DFT results

Calculations on NH3 adsorbed on Rh(111) with rev-vdW-DF2 yield a d_min(N–Rh), adsorbate N to surface Rh of 2.14 angstrom and a N–H bond length in the adsorbate of 1.02 angstrom.